Simulation summary

| formula | symmetry | method | C33 [GPa] | C44 [GPa] | C66 [GPa] |
|---|---|---|---|---|---|
| BaV₂O₆·H₂O | P2₁2₁2₁ | PBE+D3 | 36.6 | 13.9 | 25.5 |